Calculated properties

PBEsol predicts that Li₂SnF₆ (lithium tin fluoride) in R3, rhombohedral has a bulk modulus of 34 GPa. r2SCAN gives intermetallic Ti₄CoPt in P4/mmm, tetragonal a bulk modulus of 155 GPa. PET-OMat-S (machine-learned potential) predicts that intermetallic FeRhNi₂ in P4/mmm, tetragonal has a bulk modulus of 173 GPa. PET-OMat-S (machine-learned potential) predicts that Pt4PdFe7 in P-1 has a bulk modulus of 157 GPa. HSE06 predicts that KCdBiBr₆ (potassium cadmium bismuth bromide) in P312, trigonal has a bulk modulus of 12 GPa. PET-MAD-S 1.6 (machine-learned potential) predicts that Hf₂Nb₂Si₃ (hafnium niobium silicide) in C2/m, monoclinic has a bulk modulus of 143 GPa. PET-MAD-S 1.6 (machine-learned potential) gives intermetallic Hf₂Pt₃ in Cmcm, orthorhombic a bulk modulus of 155 GPa. PET-MAD-S 1.6 (machine-learned potential) predicts that PbSn2HgTe4 in Cmmm has a bulk modulus of 41 GPa.